Calculated properties

Q: What does HISS give for interstitial-type O defect near the boundary of non-crystalline Al$_2$O$_3$ on non-crystalline InGaZnO$_4$ (2.3 Å into the amorphous InGaZnO4 from interface 1, bonded to 2 O at charge +2, bonded to 2 Ga + 1 Zn at charge -2) (remark: one site in one model; shallow levels aren't counted; includes a wider rearrangement of the stack; the defect moves or rebonds away from this site)?
A: The preferred charge state for a Fermi level at the valence band top of amorphous InGaZnO$_4$ is 2 e and the defect charge state with the Fermi level at the conduction band edge of amorphous InGaZnO$_4$ is -2 e.

Q: What does HISS give for oxygen vacancy near the a-SiO$_2$/a-InGaZnO$_4$ interface (1.2 Å into the amorphous InGaZnO4 from interface 2, at a site bonded to 3 In) (remark: one site in one model; shallow levels aren't counted; includes a wider rearrangement of the stack; a lower structure may be missing)?
A: The preferred charge state for a Fermi level at the valence band top of amorphous InGaZnO$_4$ is 2 e and the defect charge state with the Fermi level at the conduction band edge of amorphous InGaZnO$_4$ is 0.00 e.